r²SCAN+rVV10 run on AlNaO4Si in P2_13, No. 198, (221) face (remark: perhaps lowered by a distortion) finished: surface energy γ = 1.51 J m-2
B3LYP run on In8MnO28Si7 in Cm, No. 8 (remark: the magnetic order is undecided) finished: net spin moment = 0.07 μ_B/atom
r²SCAN run on stannite CuInS4Zn2 in I-42m, No. 121 finished: lowest antisite pair formation energy = 0.26 eV
r²SCAN run on O7Sb3Ta in P2_1, No. 4 finished: density = 6.24 g/cm3, signed distance to the hull of all other phases (positive above) = 65 meV atom⁻¹, cohesive energy = 5.12 eV atom⁻¹
r²SCAN run on GeO6Rb2Te in R3, No. 146 finished: atomic volume = 15.5 Å^3/atom
r²SCAN run on GaRh5Zr2 in Pbam, No. 55 finished: theoretical E_g = 0.00 eV
HSE06 run on GePN3 in P21 finished: net spin moment = 0.00 μ_B/atom
r²SCAN+rVV10 run on Mn2Se6Zr in P-3m1, No. 164 finished: density = 5.53 g/cm3, signed distance to the hull of all other phases (positive above) = 27 meV atom⁻¹, cohesive energy = 4.20 eV atom⁻¹, DOS at the Fermi level = 0.21 per eV per atom